First-principles data

With HSE06, we obtain for near-interface C_O plus F in an a-HfO₂/a-In₂O₃ stack (2.3 Å into the a-In₂O₃ from interface 1) (remark: one site in one model; one charge is only metastable; the glass itself may hold the carrier; includes a wider rearrangement of the stack; an unsure charge correction; its depth differs with its charge; this method missed its lab check) an Et − Ev (+5/+3), a-In₂O₃ of 2.60 eV.